Crystal  Case  Method  Remark  Result
the reaction TiBr4* + AlH2* → AlH2Br* + TiBr3* on Al-terminated γ-TiAl(110)  -  harmonic transition-state theory on RPBE//rev-vdW-DF2  a bond is so stretched that an adsorbate may be little more than its pieces; may include the slab's own magnetism  lg(k$_{rev}$/s⁻¹) at 300 °C, site-normalised, unit coverages 7.4
Ge–Si bond oxidation in Ge(SiH$_{3}$)(OH)$_{2}$-SiH$_{3}$ (SiGe model cluster) by aqueous ClO⁻  microsolvated by 3 additional H2O, c(etchant) = 1 mol/L, oxidation in multiple steps  r²SCAN-D4/SMD//B3LYP-D4  this method missed its lab check  G$_{rel}$ of the reactant complex (RC) at 25 °C, with the infinitely separated reactants set to zero 11.6 kJ/mol; first transition-state free energy referenced to the reactants at infinite separation (silicon–oxygen bond formation, 25 °C) 32.9 kJ/mol; intermediate Gibbs free energy w.r.t. reactants at infinite separation (unbroken bond, 25 °C) 23.2 kJ/mol; Gibbs energy of the second transition state relative to the separated reactants (Ge-O forms, Ge-Si breaks and O-Cl breaks, 25 °C) 12.2 kJ/mol; product-complex free energy at 25 °C, referenced to the free reactants -417.0 kJ/mol